## rhombohedral MgLuAlO4 (R3m, no. 160)
PBEsol results
c33: 258.5 GPa
c44: 81.94 GPa
Voigt-Reuss-Hill Poisson ratio ν_VRH: 0.303
longitudinal wave speed cL in a polycrystal: 6.581 km/s
transverse sound velocity vt of the polycrystalline aggregate: 3.500 km/s
Debye characteristic temperature from elastic data: 516.4 K

## hexagonal YCuZn (P-62m, no. 189)
PBEsol results
c33: 113.0 GPa
c44: 51.85 GPa
Voigt-Reuss-Hill Poisson ratio ν_VRH: 0.325
longitudinal wave speed cL in a polycrystal: 4.461 km/s
transverse sound velocity vt of the polycrystalline aggregate: 2.272 km/s
Debye characteristic temperature from elastic data: 289.2 K

## tetragonal Rb2AuBr4 (P4/mmm, no. 123)
r2SCAN results
c33: 19.24 GPa
c44: 7.12 GPa
Voigt-Reuss-Hill Poisson ratio ν_VRH: 0.259
longitudinal wave speed cL in a polycrystal: 2.159 km/s
transverse sound velocity vt of the polycrystalline aggregate: 1.231 km/s
Debye characteristic temperature from elastic data: 121.3 K

## tetragonal Cr12Ga2Sn (I4/m, no. 87)
PBEsol results
c33: 400.0 GPa
c44: 132.5 GPa
largest normal-mode wavenumber at the simulation cell's Brillouin-zone center: 355.7 cm-1
energy of mixing ΔE_mix (reference states: Cr4Sn and Cr4Ga, both in space group I4/m): 1.464 meV atom⁻¹
Voigt-Reuss-Hill Poisson ratio ν_VRH: 0.282
longitudinal wave speed cL in a polycrystal: 7.000 km/s

## Ta4NbGe3 (I4/mcm)
PBEsol results
c33: 332.9 GPa
c44: 88.01 GPa
Voigt-Reuss-Hill Poisson ratio ν_VRH: 0.279
longitudinal wave speed cL in a polycrystal: 5.159 km/s
transverse sound velocity vt of the polycrystalline aggregate: 2.856 km/s
Debye characteristic temperature from elastic data: 374.3 K

## ScPdP (P-62m)
PBEsol results
c33: 231.9 GPa
c44: 87.13 GPa
Voigt-Reuss-Hill Poisson ratio ν_VRH: 0.285
longitudinal wave speed cL in a polycrystal: 6.210 km/s
transverse sound velocity vt of the polycrystalline aggregate: 3.404 km/s
Debye characteristic temperature from elastic data: 454.4 K

## tetragonal Hf4NiSi (P4/mcc, no. 124)
PBEsol results
c33: 224.4 GPa
c44: 58.83 GPa
Voigt-Reuss-Hill Poisson ratio ν_VRH: 0.352
longitudinal wave speed cL in a polycrystal: 4.082 km/s
transverse sound velocity vt of the polycrystalline aggregate: 1.951 km/s
Debye characteristic temperature from elastic data: 250.2 K

## tetragonal Cr2Mn3Al (P4/mmm, no. 123)
r2SCAN results
c33: 439.7 GPa
c44: 138.7 GPa
Voigt-Reuss-Hill Poisson ratio ν_VRH: 0.251
longitudinal wave speed cL in a polycrystal: 7.871 km/s
transverse sound velocity vt of the polycrystalline aggregate: 4.541 km/s
Debye characteristic temperature from elastic data: 670.5 K

## tetragonal La2CuZn4Al3 (P-4m2, no. 115)
HSE06 results
c33: 109.2 GPa
c44: 50.69 GPa
Voigt-Reuss-Hill Poisson ratio ν_VRH: 0.255

## trigonal PdAuCuSn2 (P3m1, no. 156)
PBEsol results
c33: 189.0 GPa
c44: 22.17 GPa
Voigt-Reuss-Hill Poisson ratio ν_VRH: 0.408
longitudinal wave speed cL in a polycrystal: 3.630 km/s
transverse sound velocity vt of the polycrystalline aggregate: 1.429 km/s
Debye characteristic temperature from elastic data: 182.3 K

## HfZrAu2 (P4mm)
HSE06 results
c33: 212.7 GPa
c44: 83.13 GPa
Voigt-Reuss-Hill Poisson ratio ν_VRH: 0.295
longitudinal wave speed cL in a polycrystal: 4.098 km/s
transverse sound velocity vt of the polycrystalline aggregate: 2.211 km/s
Debye characteristic temperature from elastic data: 272.5 K

## tetragonal TaSiTe (P4/nmm, no. 129)
rVV10 results
c33: 60.94 GPa
c44: 8.90 GPa
Voigt-Reuss-Hill Poisson ratio ν_VRH: 0.277